Relaxed structures from a DFT study of Pd on Y's site in YAl3N4 (Cm)

They can include metastable forms and reference structures, such as a clean host or a free molecule. Learned potentials proposed many of the starting structures, and made any amorphous part.

A periodic cell (Al27N36PdY8, charge -3), relaxed in r2SCAN with forces of up to 0.19 eV/Å left:
72
Lattice="0 -9.8123 0 9.1326 0 5.0285 -8.6343 -4.9061 5.0669" pbc="T T T"
N 0.121 -4.906 1.257
N 0.124 -8.27 1.386
N 0.127 -1.535 1.382
N 2.936 -9.814 1.654
Al 1.808 -8.267 2.065
Al 1.8 -4.906 2.055
Al 1.808 -1.545 2.065
Al -1.331 -11.392 2.434
Al -1.333 -8.226 2.437
Al -1.326 -4.905 2.411
N -1.237 -6.537 3.429
N -1.235 -3.269 3.425
N -1.256 -9.811 3.513
N 4.779 -8.152 3.456
N 4.692 -4.906 3.458
N 4.776 -1.662 3.456
N 1.269 -4.905 3.946
N -4.66 -13.083 3.983
N 1.255 -11.443 3.987
N -4.653 -9.809 3.962
N 7.17 -9.811 3.96
N 1.255 -8.182 3.984
N -4.661 -6.538 3.984
Al -5.539 -11.454 4.472
Al 0.37 -9.812 4.494
Al -5.54 -8.167 4.474
Al 6.39 -8.208 4.495
Al 0.373 -6.551 4.464
Al -5.714 -4.906 4.477
Al 6.344 -4.905 4.477
Al 0.371 -3.26 4.463
Al 6.39 -1.603 4.494
Y 3.22 -8.203 4.975
Y 3.22 -1.603 4.979
Y -8.588 -11.616 5.055
Y -2.756 -9.814 5.075
Y -8.589 -8.007 5.058
Y -2.723 -6.525 5.062
Y 3.187 -4.91 5.098
Y -2.721 -3.291 5.061
N 3.384 -6.619 6.33
N 3.379 -3.195 6.332
N -2.585 -11.453 6.409
N 3.358 -9.809 6.359
N -2.584 -8.176 6.409
N -2.506 -4.908 6.407
N -5.835 -11.455 6.525
N 0.082 -9.813 6.526
N -5.835 -8.169 6.526
N 6.022 -8.183 6.537
N 0.08 -6.578 6.485
N 6 -4.903 6.505
N 0.079 -3.237 6.486
N 6.021 -1.625 6.534
Al 5.051 -9.81 7.121
Al 5.046 -6.554 7.137
Al 5.043 -3.253 7.137
Al -0.878 -11.448 7.156
Al -0.877 -8.178 7.156
Al -0.801 -4.906 7.25
Al -4.058 -11.452 7.533
Al 1.877 -9.811 7.483
Al -4.057 -8.173 7.533
Al 1.852 -6.584 7.451
Al 1.849 -3.231 7.459
Al -3.949 -4.906 7.575
N 2.131 -4.91 8.092
N 2.019 -11.421 8.438
N 2.017 -8.201 8.439
N -1.415 -11.438 9.027
N -1.414 -8.184 9.028
Pd 0.931 -4.892 9.823

A periodic cell (Al54N72PdY17, charge -1, atomic moments summing to 1.7 μB), relaxed in r2SCAN:
144
Lattice="-6.4205 -3.2708 -10.0826 -5.9223 -11.4476 0.0128 -11.8446 6.5415 0.0256" pbc="T T T"
Y -18.279 -9.803 -10.054
Y -12.324 -8.26 -10.063
Y -18.256 -3.188 -10.053
N -12.189 -9.941 -8.763
N -18.127 -1.505 -8.756
N -18.088 -8.162 -8.716
N -12.194 -6.588 -8.737
N -18.114 -4.862 -8.732
N -12.211 -3.286 -8.73
N -12.195 0.002 -8.725
N -12.197 -13.254 -8.644
N -15.438 -9.827 -8.595
N -21.293 -8.174 -8.557
N -9.536 -8.192 -8.619
N -15.443 -6.535 -8.597
N -21.369 -4.941 -8.592
N -9.54 -4.904 -8.608
N -15.463 -3.242 -8.603
N -9.535 -1.651 -8.607
N -15.455 0.044 -8.605
N -18.129 1.813 -8.635
Al -10.492 -9.861 -8.001
Al -16.392 -8.18 -7.976
Al -10.49 -6.555 -7.992
Al -16.414 -4.887 -7.98
Al -10.506 -3.278 -7.984
Al -16.433 -1.576 -7.992
Al -10.486 -0.009 -7.986
Al -16.418 1.72 -7.962
Al -22.329 -6.615 -7.945
Al -13.656 -9.868 -7.634
Al -19.563 -8.168 -7.596
Al -13.674 -6.561 -7.626
Al -19.596 -4.896 -7.618
Al -7.773 -4.834 -7.618
Al -13.691 -3.268 -7.62
Al -7.766 -1.711 -7.618
Al -19.596 -1.591 -7.626
Al -13.684 0.016 -7.621
N -13.535 -8.213 -6.656
N -7.636 -6.504 -6.653
N -13.54 -11.49 -6.634
N -19.448 -6.525 -6.622
N -13.565 -4.919 -6.638
N -19.469 -3.244 -6.65
N -13.562 -1.627 -6.635
N -13.527 1.641 -6.624
N -7.681 -3.271 -6.538
N -11.042 -9.831 -6.122
N -16.958 -8.177 -6.105
N -11.056 -6.548 -6.119
N -16.973 -4.889 -6.113
N -11.084 -3.276 -6.121
N -5.102 -1.651 -6.089
N -16.989 -1.61 -6.124
N -11.044 -0.009 -6.113
N -16.964 1.651 -6.071
Al -11.927 -11.471 -5.604
Al -11.93 -8.195 -5.613
Al -17.846 -6.535 -5.591
Al -6.024 -6.515 -5.621
Al -11.956 -4.917 -5.607
Al -17.864 -3.25 -5.608
Al -6.028 -3.267 -5.577
Al -11.954 -1.633 -5.603
Al -11.924 1.633 -5.595
Y -9.103 -9.81 -5.037
Y -15.025 -8.193 -5.029
Y -20.93 -6.537 -4.989
Y -9.122 -6.534 -5.033
Y -15.056 -4.906 -5.01
Y -9.187 -3.273 -4.978
Y -15.067 -1.622 -5.027
Y -9.109 -0.015 -5.032
Y -15.03 1.646 -5.013
N -8.953 -11.436 -3.672
N -8.982 -8.173 -3.687
N -14.905 -6.558 -3.684
N -8.986 -4.921 -3.654
N -14.907 -3.255 -3.683
N -8.981 -1.627 -3.653
N -14.902 0.005 -3.669
N -8.978 1.624 -3.685
N -14.894 3.272 -3.655
N -12.233 -8.185 -3.559
N -18.158 -6.55 -3.57
N -6.316 -6.531 -3.57
N -12.24 -4.911 -3.557
N -18.16 -3.25 -3.577
N -12.232 -1.638 -3.554
N -6.306 -0.003 -3.564
N -12.231 1.631 -3.559
N -6.309 -3.267 -3.535
Al -7.275 -8.169 -2.941
Al -13.21 -6.546 -2.929
Al -19.074 -4.899 -2.892
Al -7.275 -4.904 -2.926
Al -13.213 -3.272 -2.929
Al -7.272 -1.635 -2.927
Al -13.199 -0.002 -2.927
Al -7.274 1.63 -2.942
Al -13.188 3.27 -2.919
Al -10.455 -8.187 -2.568
Al -16.407 -6.548 -2.576
Al -10.471 -4.92 -2.553
Al -16.409 -3.26 -2.575
Al -4.53 -3.264 -2.571
Al -10.469 -1.63 -2.554
Al -16.388 0.005 -2.555
Al -4.525 0.001 -2.589
Al -10.464 1.636 -2.572
N -16.278 -4.904 -1.673
N -10.317 -9.822 -1.582
N -10.346 -6.556 -1.571
N -4.412 -4.899 -1.595
N -10.348 -3.276 -1.576
N -16.264 -1.624 -1.586
N -4.391 -1.62 -1.593
N -10.34 0.002 -1.58
N -10.34 3.263 -1.601
N -7.834 -8.183 -1.071
N -13.783 -6.531 -1.066
N -7.841 -4.912 -1.056
N -13.785 -3.278 -1.065
N -7.837 -1.633 -1.056
N -13.76 0 -1.06
N -1.875 0.001 -1.104
N -7.834 1.64 -1.071
N -13.752 3.276 -1.051
Al -8.688 -9.838 -0.551
Al -14.656 -1.634 -0.554
Al -2.764 -1.609 -0.562
Al -8.726 0.006 -0.553
Al -8.735 3.278 -0.567
Al -8.719 -6.561 -0.549
Al -14.719 -4.903 -0.541
Al -8.727 -3.276 -0.548
Al -14.639 1.648 -0.544
Pd -17.675 -4.901 -0.066
Y -5.901 -8.396 0.013
Y -11.859 -3.247 0.027
Y -5.894 -1.666 0.012
Y -5.898 1.631 0.01
Y -11.821 3.494 0.025

A periodic cell (Al54N72PdY17, charge +1), relaxed in r2SCAN:
144
Lattice="-6.4205 -3.2708 -10.0826 -5.9223 -11.4476 0.0128 -11.8446 6.5415 0.0256" pbc="T T T"
Y -12.324 -8.248 -10.066
Y -12.312 -11.638 -10.031
Y -18.229 0.196 -10.023
N -12.185 -9.929 -8.756
N -18.126 -1.517 -8.754
N -18.098 -8.165 -8.733
N -12.192 -6.579 -8.739
N -18.13 -4.87 -8.737
N -12.217 -3.284 -8.744
N -12.206 -0.006 -8.738
N -12.217 -13.361 -8.646
N -15.44 -9.828 -8.601
N -21.316 -8.174 -8.585
N -9.534 -8.19 -8.621
N -15.449 -6.537 -8.607
N -21.404 -4.952 -8.595
N -9.526 -4.896 -8.617
N -15.469 -3.246 -8.613
N -9.524 -1.656 -8.618
N -15.491 0.055 -8.617
N -18.149 1.922 -8.641
Al -10.488 -9.847 -7.991
Al -16.397 -8.18 -7.99
Al -10.495 -6.559 -7.99
Al -16.421 -4.893 -7.993
Al -10.523 -3.278 -7.988
Al -16.425 -1.594 -7.993
Al -10.499 -0.002 -7.995
Al -22.295 -6.62 -7.923
Al -16.384 1.726 -7.946
Al -13.666 -9.854 -7.64
Al -19.555 -8.171 -7.599
Al -13.68 -6.558 -7.634
Al -19.605 -4.9 -7.62
Al -7.813 -4.816 -7.593
Al -13.696 -3.273 -7.63
Al -7.809 -1.726 -7.591
Al -19.605 -1.599 -7.635
Al -13.691 0.011 -7.628
N -13.518 -11.505 -6.67
N -13.536 -8.212 -6.65
N -7.611 -6.487 -6.692
N -19.476 -6.532 -6.624
N -13.568 -4.921 -6.641
N -19.485 -3.243 -6.649
N -13.577 -1.628 -6.645
N -13.547 1.639 -6.635
N -7.695 -3.27 -6.517
N -11.034 -9.83 -6.117
N -16.968 -8.18 -6.12
N -11.044 -6.548 -6.117
N -16.984 -4.894 -6.124
N -11.093 -3.275 -6.134
N -5.101 -1.651 -6.107
N -16.983 -1.613 -6.13
N -11.047 -0.011 -6.123
N -16.965 1.658 -6.096
Al -11.919 -11.464 -5.61
Al -11.926 -8.192 -5.609
Al -17.853 -6.542 -5.615
Al -11.957 -4.921 -5.613
Al -6.031 -3.264 -5.565
Al -17.865 -3.25 -5.629
Al -11.962 -1.633 -5.615
Al -17.855 0.024 -5.603
Al -11.931 1.629 -5.607
Y -9.104 -0.003 -5.054
Y -9.101 -9.82 -5.017
Y -15.038 -8.176 -5.035
Y -20.932 -6.533 -4.966
Y -9.099 -6.535 -5.046
Y -15.065 -4.909 -5.025
Y -9.216 -3.27 -4.962
Y -15.065 -1.641 -5.021
Y -15.032 1.639 -5.005
N -8.971 -8.17 -3.688
N -14.928 -6.54 -3.662
N -8.984 -4.93 -3.661
N -14.933 -3.282 -3.658
N -8.983 -1.605 -3.667
N -14.912 -0.01 -3.67
N -8.987 1.635 -3.699
N -14.885 3.27 -3.651
N -8.915 -11.439 -3.623
N -18.151 -6.559 -3.585
N -6.311 -6.525 -3.584
N -12.246 -4.914 -3.56
N -18.151 -3.244 -3.59
N -12.246 -1.648 -3.564
N -6.292 0.001 -3.565
N -12.238 1.623 -3.569
N -12.232 -8.181 -3.55
N -6.297 -3.257 -3.534
Al -7.283 1.639 -2.951
Al -7.264 -8.156 -2.944
Al -13.213 -6.54 -2.933
Al -19.017 -4.9 -2.944
Al -7.275 -4.9 -2.929
Al -13.216 -3.283 -2.934
Al -7.279 -1.628 -2.933
Al -13.204 -0.013 -2.933
Al -13.179 3.254 -2.921
Al -10.444 -8.182 -2.569
Al -16.436 -6.582 -2.596
Al -10.47 -4.926 -2.557
Al -4.519 -3.26 -2.566
Al -16.44 -3.23 -2.592
Al -10.474 -1.626 -2.564
Al -16.394 0.013 -2.557
Al -4.52 0.003 -2.583
Al -10.473 1.626 -2.582
N -10.266 -9.832 -1.571
N -10.337 -6.561 -1.569
N -16.399 -4.907 -1.615
N -4.404 -4.893 -1.592
N -10.347 -3.274 -1.592
N -16.297 -1.624 -1.571
N -4.34 -1.606 -1.577
N -10.345 0.002 -1.588
N -10.373 3.26 -1.593
N -7.797 -8.173 -1.062
N -13.809 -6.521 -1.07
N -7.836 -4.907 -1.062
N -13.808 -3.29 -1.068
N -7.833 -1.629 -1.066
N -13.766 -0.013 -1.061
N -1.692 0.002 -1.085
N -7.841 1.649 -1.08
N -13.717 3.265 -1.04
Al -8.727 -3.272 -0.559
Al -14.667 -1.636 -0.557
Al -8.729 0.005 -0.561
Al -8.746 3.275 -0.577
Al -8.669 -9.798 -0.531
Al -8.714 -6.549 -0.548
Al -14.69 -4.904 -0.528
Al -2.744 -1.648 -0.539
Al -14.635 1.636 -0.541
Y -11.864 -6.537 0.015
Pd -17.652 -4.9 -0.009
Y -11.858 -3.251 0.01
Y -5.892 -1.664 0
Y -11.835 0.075 0.022
Y -5.897 1.626 -0.009

A periodic cell (Al54N72PdY17, charge +3), relaxed in r2SCAN with forces of up to 0.24 eV/Å left:
144
Lattice="-6.4205 -3.2708 -10.0826 -5.9223 -11.4476 0.0128 -11.8446 6.5415 0.0256" pbc="T T T"
Y -12.36 -4.935 -10.063
Y -18.24 -3.11 -10.051
Y -12.352 -11.633 -10.017
Pd -6.968 -3.218 -9.855
Y -18.177 0.408 -9.897
N -12.196 -9.926 -8.758
N -18.074 -8.124 -8.758
N -12.235 -3.259 -8.75
N -18.084 -1.401 -8.761
N -12.156 -0.015 -8.751
N -12.219 -6.603 -8.745
N -18.117 -4.798 -8.728
N -12.166 -13.322 -8.611
N -15.442 -9.812 -8.612
N -9.532 -8.19 -8.616
N -21.193 -8.134 -8.551
N -15.456 -6.52 -8.617
N -21.376 -4.937 -8.575
N -9.622 -4.903 -8.63
N -15.462 -3.235 -8.619
N -9.505 -1.653 -8.616
N -15.381 0.019 -8.621
Al -10.501 -9.849 -7.994
Al -16.384 -8.159 -8.004
Al -10.545 -6.601 -7.986
Al -16.412 -4.865 -7.983
Al -10.566 -3.233 -7.987
Al -16.395 -1.586 -7.992
Al -10.471 0.01 -7.997
Al -22.262 -6.604 -7.932
Al -19.589 -1.572 -7.674
Al -15.676 1.671 -7.706
Al -13.671 -9.839 -7.637
Al -19.45 -8.064 -7.571
Al -13.698 -6.557 -7.638
Al -19.587 -4.846 -7.614
Al -8.08 -4.81 -7.551
Al -13.702 -3.282 -7.63
Al -7.781 -1.673 -7.573
Al -13.576 -0.072 -7.61
N -7.565 -6.405 -6.791
N -13.554 -8.2 -6.651
N -13.722 1.649 -6.702
N -13.558 -11.481 -6.641
N -19.445 -6.461 -6.584
N -13.555 -4.921 -6.645
N -7.649 -3.306 -6.607
N -19.459 -3.18 -6.642
N -13.554 -1.66 -6.617
N -16.86 1.669 -6.205
N -11.063 -9.827 -6.129
N -17.039 -8.18 -6.125
N -11.025 -6.558 -6.112
N -16.951 -4.874 -6.097
N -11.056 -3.274 -6.121
N -16.959 -1.602 -6.13
N -5.111 -1.644 -6.122
N -11.11 0.013 -6.131
Al -17.8 0.05 -5.673
Al -11.941 -11.46 -5.602
Al -11.942 -8.191 -5.606
Al -17.844 -6.498 -5.578
Al -11.938 -4.927 -5.613
Al -5.989 -3.281 -5.639
Al -17.848 -3.237 -5.62
Al -11.951 -1.655 -5.584
Al -11.979 1.635 -5.599
Y -9.13 -9.839 -5.056
Y -15.069 -8.195 -5.065
Y -9.055 -6.578 -5.077
Y -15.028 -4.935 -5.002
Y -9.156 -3.279 -4.979
Y -15.047 -1.679 -5.008
Y -9.158 -0.005 -5.048
Y -15.035 4.885 -4.991
Y -15.011 1.624 -4.851
N -8.974 -11.457 -3.669
N -8.982 -8.2 -3.711
N -8.993 -4.967 -3.709
N -8.989 -1.621 -3.688
N -9.027 1.64 -3.703
N -12.255 -8.191 -3.574
N -14.938 -6.59 -3.646
N -6.306 -6.539 -3.621
N -12.266 -4.933 -3.572
N -14.947 -3.319 -3.615
N -6.31 -3.29 -3.606
N -12.252 -1.673 -3.561
N -14.91 -0.08 -3.627
N -6.322 -0.005 -3.588
N -12.291 1.617 -3.573
N -14.875 3.299 -3.581
N -18.135 -6.54 -3.504
N -18.149 -3.276 -3.518
Al -7.281 -4.922 -2.965
Al -7.279 -1.633 -2.958
Al -7.305 1.628 -2.973
Al -7.287 -8.171 -2.946
Al -13.205 -6.568 -2.931
Al -19.117 -4.908 -2.926
Al -13.21 -3.308 -2.92
Al -13.199 -0.057 -2.896
Al -13.176 3.262 -2.845
Al -10.479 -8.187 -2.607
Al -16.424 -6.732 -2.621
Al -10.477 -4.946 -2.592
Al -4.575 -3.271 -2.576
Al -16.439 -3.172 -2.582
Al -10.476 -1.658 -2.579
Al -4.565 -0.011 -2.598
Al -10.496 1.589 -2.572
Al -16.401 -0.014 -2.534
N -10.354 -9.82 -1.61
N -10.34 -6.571 -1.606
N -4.393 -4.904 -1.607
N -10.337 -3.305 -1.626
N -4.442 -1.646 -1.596
N -10.37 -0.037 -1.601
N -16.233 -4.935 -1.507
N -16.292 -1.636 -1.519
N -10.425 3.198 -1.521
N -7.83 -8.185 -1.079
N -7.832 -4.919 -1.1
N -7.848 -1.644 -1.094
N -2.007 -0.028 -1.125
N -7.879 1.626 -1.111
N -13.768 -6.555 -1.047
N -13.769 -3.291 -1.038
N -13.755 -0.017 -1.034
N -13.659 3.279 -0.958
Al -8.774 -9.777 -0.581
Al -8.719 -6.549 -0.582
N -16.871 -5.588 -0.591
Al -8.722 -3.288 -0.592
Al -2.842 -1.679 -0.58
Al -8.745 -0.018 -0.585
Al -8.732 3.245 -0.57
Al -14.65 -1.631 -0.509
Al -14.622 1.641 -0.529
Al -14.481 -4.916 -0.401
Y -11.802 -6.533 0.022
Y -5.909 -4.986 -0.006
Y -11.794 -3.178 0.01
Y -5.952 1.632 -0.036

A periodic cell (Al54N72PdY17, charge -3), relaxed in r2SCAN with forces of up to 0.14 eV/Å left:
144
Lattice="-6.4205 -3.2708 -10.0826 -5.9223 -11.4476 0.0128 -11.8446 6.5415 0.0256" pbc="T T T"
Y -18.23 -9.807 -10.038
Y -18.231 -6.51 -10.042
Y -12.342 -4.941 -10.049
Y -12.348 -1.637 -10.047
N -12.185 -9.953 -8.78
N -18.125 -1.497 -8.784
N -12.163 -13.22 -8.711
N -18.07 -8.16 -8.705
N -12.199 -6.606 -8.733
N -18.087 -4.845 -8.732
N -12.203 -3.288 -8.711
N -12.181 0.003 -8.7
N -18.107 1.776 -8.714
N -15.432 -9.824 -8.601
N -9.541 -8.199 -8.631
N -15.431 -6.532 -8.602
N -21.334 -4.934 -8.6
N -9.56 -4.931 -8.584
N -15.445 -3.237 -8.604
N -9.543 -1.63 -8.576
N -15.418 0.037 -8.606
N -21.256 -8.177 -8.547
Al -10.491 -9.88 -8.014
Al -16.374 -8.181 -7.967
Al -22.347 -6.62 -7.989
Al -10.492 -6.565 -7.988
Al -16.396 -4.875 -7.972
Al -10.489 -3.28 -7.983
Al -16.435 -1.556 -8.014
Al -10.474 -0.011 -7.965
Al -16.447 1.727 -8.019
Al -7.717 -4.838 -7.679
Al -7.702 -1.709 -7.672
Al -13.638 -9.882 -7.641
Al -19.553 -8.163 -7.591
Al -13.669 -6.57 -7.615
Al -19.582 -4.891 -7.629
Al -13.684 -3.267 -7.603
Al -19.586 -1.586 -7.646
Al -13.677 0.021 -7.609
N -13.532 -8.224 -6.654
N -7.638 -6.51 -6.662
N -19.456 -3.238 -6.668
N -13.524 -11.49 -6.63
N -19.421 -6.516 -6.631
N -13.565 -4.923 -6.627
N -7.653 -3.273 -6.583
N -13.55 -1.627 -6.618
N -13.501 1.646 -6.613
N -11.023 -9.833 -6.126
N -16.933 -8.179 -6.105
N -11.064 -6.553 -6.117
N -16.95 -4.883 -6.113
N -11.07 -3.277 -6.108
N -5.08 -1.656 -6.098
N -16.981 -1.602 -6.15
N -11.031 -0.006 -6.093
N -16.966 1.65 -6.096
Al -11.908 -11.479 -5.606
Al -11.923 -8.205 -5.612
Al -17.831 -6.534 -5.582
Al -6.024 -6.514 -5.648
Al -11.949 -4.915 -5.598
Al -6.012 -3.268 -5.611
Al -17.857 -3.242 -5.612
Al -11.941 -1.633 -5.587
Al -11.907 1.638 -5.581
Y -9.12 -6.536 -5.053
Y -9.076 -9.818 -5.034
Y -15.011 -8.192 -5.007
Y -20.904 -6.529 -4.993
Y -15.051 -4.904 -4.976
Y -9.142 -3.27 -5.01
Y -15.078 -1.627 -5.024
Y -9.084 -0.017 -5.035
Y -15.039 1.648 -5.044
N -8.93 -11.436 -3.671
N -8.998 -8.166 -3.701
N -14.898 -6.564 -3.669
N -8.985 -4.917 -3.676
N -14.896 -3.24 -3.672
N -8.964 -1.636 -3.661
N -14.894 0.015 -3.688
N -8.959 1.612 -3.681
N -14.91 3.264 -3.675
N -12.24 -8.178 -3.578
N -18.157 -6.578 -3.609
N -6.317 -6.533 -3.584
N -12.238 -4.906 -3.557
N -6.32 -3.28 -3.566
N -18.158 -3.221 -3.627
N -12.219 -1.634 -3.551
N -6.288 -0.007 -3.568
N -12.22 1.63 -3.553
Al -7.283 -8.179 -2.96
Al -13.208 -6.546 -2.914
Al -7.272 -4.907 -2.947
Al -13.208 -3.264 -2.913
Al -7.244 -1.632 -2.936
Al -13.195 0.004 -2.936
Al -7.247 1.617 -2.94
Al -13.201 3.278 -2.935
Al -19.063 -4.898 -2.763
Al -10.473 -8.168 -2.582
Al -10.469 -4.908 -2.572
Al -4.551 -3.282 -2.591
Al -10.454 -1.631 -2.564
Al -16.382 -0.008 -2.568
Al -10.445 1.641 -2.568
Al -16.418 -6.512 -2.526
Al -16.419 -3.297 -2.528
Al -4.452 0.001 -2.529
N -10.398 -9.768 -1.579
N -10.343 -6.532 -1.59
N -16.068 -4.904 -1.647
N -4.424 -4.917 -1.615
N -10.33 -3.274 -1.587
N -4.475 -1.673 -1.597
N -16.229 -1.621 -1.598
N -10.332 -0.003 -1.585
N -10.304 3.259 -1.606
N -7.875 -8.174 -1.091
N -7.833 -4.908 -1.072
N -7.841 -1.635 -1.065
N -13.757 0.008 -1.074
N -2.229 0 -1.054
N -7.835 1.627 -1.075
N -13.804 3.267 -1.073
N -13.716 -6.557 -1.041
N -13.717 -3.254 -1.043
Al -8.716 -6.554 -0.568
Pd -17.895 -4.895 -0.612
Al -8.715 -3.276 -0.562
Al -14.638 -1.636 -0.552
Al -8.725 0.004 -0.558
Al -14.649 1.641 -0.563
Al -8.718 3.279 -0.563
Al -8.759 -9.807 -0.518
Al -14.652 -4.903 -0.487
Al -2.84 -1.641 -0.534
Y -5.913 -8.435 -0.04
Y -5.897 -5.003 0.013
Y -11.837 0.089 0.017
Y -11.845 3.527 -0.035

A periodic cell (Al54N72PdY17, charge -2, atomic moments summing to 0.8 μB), relaxed in r2SCAN:
144
Lattice="-6.4205 -3.2708 -10.0826 -5.9223 -11.4476 0.0128 -11.8446 6.5415 0.0256" pbc="T T T"
Y -12.321 -4.945 -10.063
Y -18.258 -3.166 -10.054
Y -12.325 -1.631 -10.065
Y -18.283 -9.795 -10.049
Y -18.281 -6.51 -10.048
Pd -6.95 -3.273 -9.941
N -12.19 -9.977 -8.788
N -18.12 -1.469 -8.774
N -18.062 -8.156 -8.713
N -12.203 -6.612 -8.744
N -18.096 -4.845 -8.739
N -12.217 -3.286 -8.729
N -12.19 0.012 -8.719
N -12.114 -13.258 -8.632
N -15.432 -9.825 -8.598
N -9.539 -8.198 -8.622
N -15.435 -6.528 -8.596
N -21.335 -4.936 -8.584
N -9.573 -4.921 -8.601
N -15.458 -3.233 -8.6
N -9.563 -1.636 -8.601
N -15.419 0.042 -8.593
N -18.04 1.816 -8.611
N -21.237 -8.173 -8.541
Al -10.497 -9.876 -8.019
Al -16.373 -8.178 -7.97
Al -10.5 -6.565 -7.995
Al -16.405 -4.878 -7.979
Al -10.51 -3.278 -7.986
Al -16.43 -1.557 -7.998
Al -10.484 -0.006 -7.979
Al -16.361 1.731 -7.953
Al -22.279 -6.624 -7.945
Al -7.745 -4.806 -7.662
Al -7.736 -1.74 -7.661
Al -13.646 -9.887 -7.643
Al -19.532 -8.163 -7.589
Al -13.674 -6.568 -7.626
Al -19.574 -4.883 -7.619
Al -13.689 -3.265 -7.614
Al -19.585 -1.572 -7.638
Al -13.669 0.017 -7.609
N -13.54 -8.224 -6.662
N -7.628 -6.488 -6.667
N -19.449 -3.227 -6.662
N -13.533 -11.509 -6.647
N -19.417 -6.514 -6.627
N -13.561 -4.923 -6.639
N -13.553 -1.627 -6.62
N -13.505 1.646 -6.613
N -7.659 -3.273 -6.542
N -11.055 -9.831 -6.141
N -16.942 -8.173 -6.096
N -11.062 -6.553 -6.12
N -16.961 -4.879 -6.111
N -11.078 -3.276 -6.115
N -5.08 -1.654 -6.081
N -16.983 -1.601 -6.129
N -11.035 -0.006 -6.1
N -16.931 1.65 -6.051
Al -11.919 -11.483 -5.614
Al -11.936 -8.198 -5.619
Al -17.831 -6.528 -5.581
Al -6.017 -6.504 -5.631
Al -11.953 -4.916 -5.604
Al -6.009 -3.27 -5.585
Al -17.858 -3.24 -5.604
Al -11.945 -1.633 -5.59
Al -11.908 1.637 -5.582
Y -9.114 -9.791 -5.074
Y -9.117 -6.522 -5.053
Y -15.015 -8.185 -5.013
Y -20.912 -6.551 -5.005
Y -15.049 -4.901 -5.002
Y -9.167 -3.266 -4.991
Y -15.07 -1.627 -5.018
Y -9.088 -0.013 -5.036
Y -15.005 1.64 -4.998
N -8.983 -11.424 -3.74
N -8.999 -8.162 -3.706
N -14.916 -6.546 -3.672
N -8.995 -4.915 -3.662
N -14.913 -3.256 -3.672
N -8.982 -1.626 -3.653
N -14.901 -0.005 -3.658
N -8.98 1.624 -3.681
N -12.251 -8.177 -3.574
N -18.164 -6.54 -3.569
N -6.324 -6.533 -3.575
N -12.247 -4.907 -3.557
N -18.164 -3.247 -3.581
N -6.314 -0.003 -3.573
N -12.233 1.635 -3.552
N -14.898 3.271 -3.649
N -6.32 -3.272 -3.544
N -12.232 -1.637 -3.547
Al -7.291 -8.169 -2.953
Al -13.221 -6.539 -2.92
Al -19.101 -4.89 -2.928
Al -7.282 -4.903 -2.934
Al -13.22 -3.27 -2.917
Al -7.267 -1.632 -2.929
Al -13.198 -0.004 -2.919
Al -7.27 1.627 -2.941
Al -13.194 3.278 -2.912
Al -10.473 -8.172 -2.585
Al -10.479 -4.911 -2.56
Al -4.546 -3.271 -2.579
Al -10.469 -1.626 -2.554
Al -16.395 -0.008 -2.552
Al -4.507 0.005 -2.591
Al -10.463 1.648 -2.565
Al -16.403 -6.495 -2.528
Al -16.403 -3.305 -2.53
N -10.363 -9.796 -1.601
N -10.361 -6.544 -1.578
N -16.299 -4.9 -1.578
N -4.423 -4.907 -1.601
N -10.352 -3.271 -1.573
N -16.265 -1.631 -1.576
N -4.433 -1.636 -1.608
N -10.341 0.006 -1.579
N -10.339 3.273 -1.593
N -2.067 0.008 -1.237
N -7.862 -8.17 -1.091
N -13.779 -6.534 -1.058
N -7.851 -4.908 -1.064
N -13.779 -3.272 -1.057
N -7.841 -1.631 -1.056
N -13.762 0.001 -1.057
N -7.837 1.641 -1.071
N -13.772 3.268 -1.055
Al -8.72 -9.828 -0.569
Al -8.73 -6.557 -0.558
Al -8.729 -3.272 -0.55
Al -2.789 -1.611 -0.576
Al -8.727 0.009 -0.553
Al -14.647 1.647 -0.55
Al -8.733 3.282 -0.56
Al -14.757 -4.901 -0.522
Al -14.655 -1.635 -0.546
Y -5.921 -8.458 -0.008
Y -5.913 -5.015 0.012
Y -11.832 3.557 0.013
